When a free-standing (112̄0) La₂O₃ slab (hexagonal, P-3m1) comprising 8 cation layers (planes indexed using lattice constants 3.9, 3.9, 6.1 Å, after adsorption of 2 HF on each face of the 41 Å² cell) is calculated with r2SCAN+rVV10 (remark: not checked against measurements), the spacing between cation layers 1 and 2 (counted from the surface, mean of both faces) is 1.996 Å, the spacing between cation layers 2 and 3 (counted from the surface, mean of both faces) is 1.967 Å, the spacing between cation layers 3 and 4 (counted from the surface, mean of both faces) is 1.974 Å and the spacing between cation layers 4 and 5 (counted from the surface, mean of both faces) is 1.953 Å.
When a free-standing (101) film of 3 cation layers cut from tetragonal (P42/nmc) Hf0.5Zr0.5O2 (indexed on a 3.6 × 3.6 × 5.2 Å cell, Hf and Zr in alternate planes, with 4 × (O replaced by 2 F) on each face per 45 Å² cell) is calculated with r2SCAN+rVV10 (remark: not checked against measurements; it may have no barrier to the lower form; only metastable), the spacing between cation layers 1 and 2 (counted from the face with the higher vacuum level) is 2.972 Å and the spacing between cation layers 2 and 3 (counted from the face with the higher vacuum level) is 2.970 Å.
When a free-standing (-101) film of 8 cation layers cut from monoclinic (P21/c) HfO2 (with 5 H2O taken up on each face per 35 Å² cell) is calculated with r2SCAN+rVV10 (remark: not checked against measurements), the spacing between cation layers 1 and 2 (counted from the surface, mean of both faces) is 1.877 Å, the spacing between cation layers 2 and 3 (counted from the surface, mean of both faces) is 2.017 Å, the spacing between cation layers 3 and 4 (counted from the surface, mean of both faces) is 1.974 Å and the spacing between cation layers 4 and 5 (counted from the surface, mean of both faces) is 1.963 Å.